tetragonal TmOI in P4/nmm, #129 (temperature: 300) was studied in r²SCAN+rVV10, where its c-axis phonon thermal conductivity κph at room temperature (Boltzmann transport equation, r²SCAN meta-GGA) equals 0.66 W/(m·K).
half-Heusler CdLiAs in F-43m, #216 (temperature: 300, grain: 50) was studied in DFT (r2SCAN), where its c-axis phonon thermal conductivity κph at room temperature (Boltzmann transport equation, r²SCAN meta-GGA) equals 7.51 W/(m·K) and its r2SCAN lattice thermal conductivity for 50 nm grains normalized to the bulk value at room temperature equals 28 %.
hexagonal SnPb3SiS7 in P63, #173 (temperature: 300) was studied in r²SCAN+rVV10, where its c-axis phonon thermal conductivity κph at room temperature (Boltzmann transport equation, r²SCAN meta-GGA) equals 0.97 W/(m·K).
TaOBr2 in Pmmn (temperature: 300) was studied in r²SCAN+rVV10, where its c-axis phonon thermal conductivity κph at room temperature (Boltzmann transport equation, r²SCAN meta-GGA) equals 10.75 W/(m·K).
monoclinic TmO2H2Cl in P21/m, #11 was studied in r²SCAN+rVV10, where its c-axis phonon thermal conductivity κph at room temperature (Boltzmann transport equation, r²SCAN meta-GGA) equals 3.29 W/(m·K).
omeiite (OsAs2) in Pnnm (temperature: 300) was studied in DFT (r2SCAN), where its c-axis phonon thermal conductivity κph at room temperature (Boltzmann transport equation, r²SCAN meta-GGA) equals 30.99 W/(m·K).
Within DFT (r2SCAN), trigonal TiGa5Sm3O14 in P3, #143 (temperature: 300) is found to have a c-axis phonon thermal conductivity κph at room temperature (Boltzmann transport equation, r²SCAN meta-GGA) of 2.28 W/(m·K).